DFT results

PdBaSb2 (P21/m, #11), neutral B at an interstitial site (B(i)), 32-atom cell, chemical potentials of the pure elements by optB88-vdW -> formation energy 2.75 eV
Ag3Na2KP2 (R-3m, #166), neutral H at an interstitial site (H(i)), 32-atom cell, chemical potentials of the pure elements by PET-OMAD-S+D3(BJ) (machine-learned potential) -> formation energy 0.37 eV
Pd2Ni (I4/mmm), neutral Ni vacancy, 27-atom cell, Pd-rich by r2SCAN+rVV10 -> formation energy 1.21 eV
ordered SnSi2.5Ge1.5C2 (P1, #1), neutral Si vacancy (V(Si)) (site 2 of 5), 28-atom cell, chemical potentials of the pure elements by HSE (remark: doubtful: it includes the strain energy of another functional's geometry) -> formation energy 0.43 eV